First-principles data

Within r2SCAN+rVV10, SrAs3 (C2/m) is found to have a shear modulus of 27 GPa and a Young's modulus of 68 GPa.
Ti2FeGa (Fm-3m, no. 225) was studied in r²SCAN, where its shear modulus equals 46 GPa and its Young's modulus equals 125 GPa.
Within r²SCAN, HfTa2Si2N6 (R-3m, no. 166) is found to have a shear modulus of 103.1 GPa and a Young's modulus of 242 GPa.
BeB2O4 (I-4) was studied in r²SCAN, where its shear modulus equals 172 GPa and its Young's modulus equals 412 GPa.
Ti4Ta7Mn (P42/mmc) was studied in r²SCAN, where its shear modulus equals 33 GPa and its Young's modulus equals 92 GPa.
Within r²SCAN, BeGeO3 (R-3c, no. 167) is found to have a shear modulus of 155 GPa and a Young's modulus of 385 GPa.
Within r²SCAN, CaSeO4 (Cmcm) is found to have a shear modulus of 23 GPa and a Young's modulus of 59 GPa.
MnAuGe (Cmcm, no. 63) was studied in r²SCAN, where its shear modulus equals 16 GPa and its Young's modulus equals 45 GPa.
Mg2Ta7V2Be32C26 (P4/mmm, no. 123) was studied in r²SCAN, where its shear modulus equals 207 GPa and its Young's modulus equals 471 GPa.
Within r2SCAN+U, CaCu5O6 (P42/mmc) is found to have a shear modulus of 38 GPa and a Young's modulus of 107 GPa.
V3Mn6AlSi2 (Immm, no. 71) was studied in r²SCAN, where its shear modulus equals 75 GPa and its Young's modulus equals 184 GPa.
MgVSe2 (Pmma, no. 51) was studied in r2SCAN+rVV10, where its shear modulus equals 47 GPa and its Young's modulus equals 117 GPa.
Within r²SCAN, Fe5Be5GaSi4 (I4) is found to have a shear modulus of 93 GPa and a Young's modulus of 241 GPa.
Within r²SCAN, K3DyF6 (P-62m) is found to have a shear modulus of 7 GPa and a Young's modulus of 19 GPa.
Within r²SCAN, WC-type VN (P-6m2, no. 187) is found to have a shear modulus of 279 GPa and a Young's modulus of 663 GPa. When VN (NaCl type, Fm-3m) is measured, the shear modulus is 142 GPa. When VN (cubic, Fm-3m) is measured, the Young's modulus is 380 GPa (298 K).
Within r2SCAN+U+rVV10, NiRuCl6 (R-3, no. 148) is found to have a shear modulus of 31 GPa and a Young's modulus of 75 GPa.